First-principles data

Task: estimate the DFT (PBEsol) result for TiPtCoCu (Pmmm).
Answer: ΔEf -0.50 eV per atom

Task: estimate the MACE-MPA-0 (machine-learned potential) result for GeMg₄O₅ (I4/mmm) (at 5 GPa).
Answer: average volume per atom 10.4 A^3/atom

Q: What does rev-vdW-DF2 give for C₂₂H₁₂Se₄ (P-1)?
A: The harmonic mean of the directional hole effective masses is 2.317 mₑ.

Q: What does DFT (r2SCAN) give for NbIrGa₅ (P4/mmm) (at 15 GPa)?
A: The (V − V0)/V0 is -8.507 %.

Q: What does hybrid DFT (HSE06) give for Cs₂ZrI₃Cl₃ (Fmm2)?
A: The a-axis length is 11.21 Å, the lattice parameter b is 11.52 Å, the cell parameter along the c axis is 11.67 Å, the mass density is 3.720 g cm⁻³ and the mean nearest-neighbour distance is 2.943 Å.

Task: estimate the DFT (LDA) result for Sc₂N₃ (P-3m1) (remark: doubtful: it relaxed to a cell whose proportions differ from the given one's by over 8%).
Answer: ΔEf -0.83 eV per atom

Q: What does rev-vdW-DF2 give for SrMgSCl₂ (P2/m)?
A: The ΔEf is -2.10 eV per atom.

Q: What does rVV10 give for BiCrCl6 (C2) (spins parallel)?
A: The a-axis length is 6.563 Å, the lattice parameter b is 11.42 Å, the cell parameter along the c axis is 6.149 Å, the mass density is 3.658 g cm⁻³ and the mean nearest-neighbour distance is 2.427 Å.

Q: What does OFR2 give for IrSn₂ (Fm-3m)?
A: The average DOS within approximately ±0.2 eV of the Fermi level is 0.442 states/eV per atom and the average band velocity magnitude at EF is 7.532 10⁵ m/s.

Task: estimate the PBE0-1/3 result for W2MoTe6 (P-6m2).
Answer: calculated band gap 2.32 eV

Task: estimate the DFT (r2SCAN) result for ordered Ta₀.₅Nb₀.₅Mo (Pmmm).
Answer: a-axis length 3.216 Å, lattice parameter b 4.470 Å, cell parameter along the c axis 4.640 Å, mass density 11.60 g cm⁻³, mean nearest-neighbour distance 2.753 Å and minimum first-shell distance around Nb 2.753 Å

Q: What does hybrid DFT (HSE06) give for Fe2CoMn3 (P2/m) (on the lattice of Fe2CoPt3)?
A: The calculated band gap is 0.00 eV.